First-principles data

WC [P-6m2], free-standing 0.51 nm thick (10-10) film, 4 atomic layers, unlike faces with the top one C-terminated, 300 K, current along [1-210] by PBEsol + non-self-consistent spin-orbit coupling on rescaled r2SCAN geometries (remark: not checked against measurements; functionals differ widely on its moments; run without spin, though it may be magnetic) => ballistic conductance per unit width G/W 9.24 G₀/nm, Sharvin conductance per unit cross section G_Sh/A 1.42 ×10¹⁵ S/m², (G_bal/A)/(G_bal/A)_bulk 4.77, bulk-normalized conductivity (CRTA, same τ as bulk) 4.15
the reaction SiH(CH3)2* → SiHCH3* + CH3* on W(110) by optB88-vdW//rev-vdW-DF2 (remark: not checked against measurements) => reaction energy with each species adsorbed separately -0.62 eV
bare (111)-oriented copper surface, Si atom (bonded to 3 H and N, and to 3 Cu of the surface; one of 2 alike) of intact adsorbed trisilylamine, at a coverage of 1.14/nm² by RPBE ΔSCF on r2SCAN+rVV10 geometries (remark: its lab check passed, but had no case like this) => Si 2p3/2 XPS peak position on a Fermi-referenced binding-energy scale calibrated with one measured line 100.81 eV
O dangling bond (backed by three Hf) near the interface of amorphous HfO₂ on monolayer WS₂, 1.5 Å into the a-HfO₂ from interface 2 by HSE06+D3(BJ) (remark: one site in one model; a metastable level; the defect moves or rebonds away from this site; this method missed its lab check) => thermodynamic charge transition level ε(+1/0) relative to the valence band maximum of monolayer WS₂ 0.37 eV, transition level below conduction band of monolayer WS2 (+1/0) 1.69 eV, trap energy E_T − E_V for the +1/0 transition, with respect to the a-HfO₂ valence band 1.71 eV, conduction band minimum of amorphous HfO₂ minus the (+1/0) charge transition level 3.84 eV
H2Se adsorbed on bare Ru(0001), coverage 0.99 per nm², intact by r2SCAN+rVV10 (remark: at best metastable, as a reacted form is lower in r2SCAN+rVV10) => E_def,surf 0.05 eV, distortion energy of the adsorbate, E_dist,ads 0.01 eV, interaction term of the adsorption energy, with adsorbate and surface in their deformed geometries -1.27 eV, nonlocal dispersion component of E_ads -0.27 eV, ΔZPE of adsorption 0.05 eV, highest harmonic wavenumber of the adsorbate 2251 cm^-1
Rb_i in a-SiCN:H ([H] = 39 at.%), defect charge +1, E_F at mid-gap, mean over cells (lowest-energy site in each) by r2SCAN+rVV10 on r2SCAN geometries (remark: not checked against measurements; the glass is a bond-switching model; the glass settled further in some cells) => E_sol (ref. bulk Rb) -1.00 eV, E_sol vs. isolated Rb atom -1.82 eV
a-SiO₂ with CH₃ bonded to surface Si at 4.1 groups/nm², Zr atom (in a molecule with no bond to the surface; bonded to 4 N) of intact adsorbed Zr(NEtMe)4, at a coverage of 0.69/nm² by HSE06 ΔSCF on r2SCAN+rVV10 geometries (remark: not checked against measurements; one small patch, and a learned potential made the glass; less sure for a transition metal in a compound) => core-level Zr 3d5/2 binding-energy shift (relative to Zr bonded to 4 N in gaseous Zr(NEtMe)4) -0.64 eV
H₂/c-TaN(100), clean surface, distorted, non-dissociative adsorption, θ = 0.65 nm⁻² by r2SCAN+rVV10 in VASP (remark: this method missed its lab check; the thin slab distorts; the surface is metastable, as it has a lower form) => adsorption energy (negative if bound) -0.17 eV
BH₂ adsorbed on F-precovered Mo(110) with 10.7 F atoms per nm², slab cell with a surface area of 1.12 nm² by rev-vdW-DF2 (remark: the layer rearranges into a higher form than its reference, and a lower one may exist; the layer has a lower arrangement that the search missed) => d(B_ads–Mo_surf), shortest 2.14 angstrom, d(H_ads–Mo_surf), shortest 2.03 angstrom, length of the longest B-H bond within the adsorbed species 1.26 angstrom
amorphous InGaZnO₄ quenched at 270 K/ps, O atom (bonded to 2 Ga and 1 Zn; 3.70 Å from the defect) at an O vacancy holding one H (charge -1; as H on metal; the missing O was bonded to 2 In and 1 Zn; nearest metals In at 1.9 Å, In at 2.0 Å, In at 2.6 Å, Ga at 3.2 Å and Ga at 3.3 Å) by HSE06 on r2SCAN geometries (remark: such values missed their lab check; a learned potential made the glass; metals trap two of the electrons, and in HSE06 such forms are almost never as stable as charge +1; includes a lasting rearrangement of the glass) => ¹⁷O quadrupole coupling constant (C_Q) 5.86 MHz
gaseous Ir(O)H2, name: dihydridooxoiridium by r2SCAN-D4//ωB97X-D3(BJ) (remark: not checked against measurements) => IP_vert 9.56 eV, IE_ad 9.02 eV, EA (vertical) 1.84 eV, adiabatic electron affinity 2.04 eV, vertical electron detachment energy of the anion 2.23 eV
amorphous Ga-Zn oxide (Ga:Zn = 1:1), O atom (neighbours Ga at 1.82 Å (which has 4 O), Ga at 1.84 Å (3 O), Zn at 2.03 Å (4 O); 2.61 Å from the defect) at an O vacancy (charge +1; the missing O was bonded to 2 Ga and 1 Zn; nearest metals Zn at 1.5 Å, Ga at 1.8 Å, Ga at 3.0 Å, Ga at 3.1 Å and Ga at 3.3 Å) by LAK on r2SCAN geometries (remark: a learned potential made the glass; this form is never the stable one in HSE06) => local s spin magnetization inside the PAW sphere 0.006 electrons, p component of the local spin magnetization in the PAW sphere 0.075 electrons
gaseous Ni(CO)3(OH2), name: aquatricarbonylnickel by r2SCAN-D4//ωB97X-D3(BJ) (remark: not checked against measurements; the double hybrid and the other functionals disagree) => IP_vert 8.25 eV, IE_ad 7.83 eV
Si(100)-p(2×2) (clean, buckled dimers), surface Si atom (bonded to 3 Si, and to Si of the adsorbate; 0.2 Å below the adsorbate-free surface's top heavy atom) beside reacted SiMe3(OH) (split into C3H9Si (on Si) and OH (on Si)), at a coverage of 0.85/nm² by PBEsol ΔSCF on r2SCAN+rVV10 geometries (remark: its lab check passed, but had no case like this; other products may be lower) => Si 2p3/2 binding energy (referenced to the vacuum level of the adsorbate-free surface, calibrated to one measured line) 104.25 eV, Si 2p3/2 core-level shift with respect to the substrate line -0.09 eV
molybdenum disilicide [I4/mmm, no. 139], C11b-type structure, fully relaxed shear deformation in the (013)[100] system by r2SCAN => strain energy at 20% shear strain 305.1 meV atom⁻¹, strain energy at 21% shear strain 328.9 meV atom⁻¹, strain energy at 21.9% shear strain 350.5 meV atom⁻¹, strain energy at 22.8% shear strain 370.2 meV atom⁻¹, strain energy at 24.5% shear strain 403.2 meV atom⁻¹
gaseous SbCl2Br⁺, doublet, cation of: bromodichloroantimony by ωB97X-D3(BJ) => ZPVE 0.092 eV